Crystal, Space group, System, Functional, Remark, Result
"Mn/Cu(110) (single adatom, 3% biaxial compression)", -, -, DFT (PBEsol), the same calculation in r2SCAN+rVV10 missed its lab check on metal adatoms, adsorption energy from the free atom (negative if bound) -3.382 eV
gaseous Si(OMe)3(OAc), -, name: (acetato)trimethoxysilane, binary-encounter-Bethe (BEB) theory on G0W0 levels//ωB97X-D3(BJ), this method missed its lab check, peak total electron-impact ionization cross section 24.4 Å²
perovskite BaZrO3 containing 1 Ba vacancy and 2 interstitial H per 8 formula units, -, "minimum-energy arrangement among those tried, cell and ions relaxed to zero stress, Pmm2", DD-PBE0 on r²SCAN+rVV10 geometries, not checked against measurements, calculated band gap 5.2 eV
O on N's site beside O on N's site in free-standing monolayer h-BN, -, -, HSE06 hybrid DFT, "such sites, shapes and spins missed their lab check", net spin moment (charge +2) 0.0 μB; net spin moment (charge +1) 1 μB; net spin moment (charge 0) 0.0 μB; net spin moment (charge -1) 1 μB
HfN, Fm-3m, Zr on Hf's site at the coherent twin boundary through the cations on (111), r2SCAN meta-GGA, not checked against measurements; the reference site may not be converged, "segregation energy (on the site nearest the fault plane, negative if bound) -0.032 eV; change in the fault energy per 1% of sites (estimated for a dilute random solution) 3.3 mJ/m²"
beta-Si3N4, P63/m, "Hf on Si's site next to interstitial O, charge -1, spin 1/2, about C1 symmetry, nucleus: N with 2 Si at 1.70 to 1.78 Å and 1 Hf at 2.08 Å, 2.06 Å from the atom with the most spin", DD-PBE0 on HSE06 geometries, this charge is never the stable one, isotropic ¹⁴N hyperfine coupling a 14.5 MHz; axial ¹⁴N hyperfine coupling b (A∥ = a + 2b) 25.7 MHz; quadrupole coupling eQVzz/h of ¹⁴N 1.88 MHz; net spin on the atom (in its Voronoi cell) 0.467 electrons
wurtzite ZnO, -, "Ag dopant on a Zn site paired with a S dopant on an O site, charge 0, spin 1/2, about C3v symmetry, nucleus: Zn with 3 O at 1.95 to 1.96 Å and 1 S at 2.27 Å, 3.78 Å from the atom with the most spin, mean of 3 alike", HSE06 hybrid DFT, the isotropic part lacks core polarization, isotropic ⁶⁷Zn hyperfine coupling a -4.08 MHz; axial ⁶⁷Zn hyperfine coupling b (A∥ = a + 2b) -0.66 MHz
"Ge(100)-(2×1), OH + H on every dimer, non-alternating (all OH on the same side of the dimer row)", -, "reaction O-H* + AlMe3 → O-AlMe2* + CH4 (first ligand exchange), 1.28 nm² supercell", r²SCAN+rVV10, -, length of the new Al-O bond in the product 1.75 Å
wurtzite-phase ZnO in which sulfur occupies 2.08% of the anion positions, -, "stress-free Zn48O47S supercell, coherent polarization reversal via the layered hexagonal structure", r²SCAN+rVV10, -, volume per cation site (at the transition state) 22.72 Å³; c/a ratio (at the transition state) 1.309; calculated band gap (at the transition state) 1.3 eV
rutile GeO2, P42/mnm, "interstitial Be, in the lowest form on its migration path", r2SCAN meta-GGA, not checked against measurements, "lowest principal value of the elastic dipole (positive if it expands the crystal) (charge +2, Fermi level at the valence band top) 7.5 eV; middle principal value of the elastic dipole (positive if it expands the crystal) (charge +2, Fermi level at the valence band top) 11.6 eV; highest principal value of the elastic dipole (positive if it expands the crystal) (charge +2, Fermi level at the valence band top) 11.6 eV"
Ru(CO)4(ads) on NH-precovered Ru(0001) with a NH areal density of 7.9 × 10^14 cm⁻², -, supercell area of 1.02 nm², rev-vdW-DF2, "this method missed its lab check on clean surfaces; a ligand is bound by another atom than usual; the layer rearranges into a higher form than its reference, and a lower one may exist; an adsorbed state may be short-lived; it may split as it lands", change in adsorption energy from the clean surface (positive if weaker) 0.66 eV
a shorted capacitor of polar (Pca21) Hf0.5Zr0.5O2 (111) between Ir(111) electrodes, -, "6 cation planes thick, ordered alloy, fcc Ir strained to fit the film, abrupt single-domain model, polarization counted from cubic fluorite, with 1/2 O removed and 1/2 N added for each outermost cation at its top interface, polarized toward the top interface", PBEsol on r²SCAN+rVV10 geometries, the same calculation in HSE06 missed its lab check, electron barrier (interface that the polarization points away from) 1.80 eV; electron barrier (interface that the polarization points toward) 1.49 eV; hole barrier (interface that the polarization points away from) 2.21 eV; hole barrier (interface that the polarization points toward) 2.52 eV
gold interstitial in amorphous Al2O3, -, "+1 charge state, average over supercells", PBEsol on r²SCAN geometries, not checked against measurements; a learned potential made the glass; a lower path may be missing, barrier to migrate 10 Å from its lowest site 3.14 eV
the reactant complex of the gas-phase protolysis TaH3Cp2 + HCl → TaH3CpCl + CpH, -, singlet, PBE0-D3(BJ)//ωB97X-D3(BJ), not checked against measurements, enthalpy at 298 K relative to the separated reactants -34.4 kJ/mol
c-[CCCHCHCH]* → CCHCHCHC* on Pt(111), -, -, rev-vdW-DF2, this method missed its lab check, activation barrier from the adsorbed reactant 0.46 eV
gaseous TiCl(NMe2), -, name: chloro(dimethylamido)titanium, binary-encounter-Bethe (BEB) theory on G0W0 levels//ωB97X-D3(BJ), not checked against measurements, "electron-impact ionization rate coefficient (Maxwellian electrons, kT = 2 eV) 8.6e-16 m³/s; electron-impact ionization rate coefficient (Maxwellian electrons, kT = 3 eV) 5.3e-15 m³/s; electron-impact ionization rate coefficient (Maxwellian electrons, kT = 5 eV) 2.8e-14 m³/s; electron-impact ionization rate coefficient (Maxwellian electrons, kT = 10 eV) 1.3e-13 m³/s"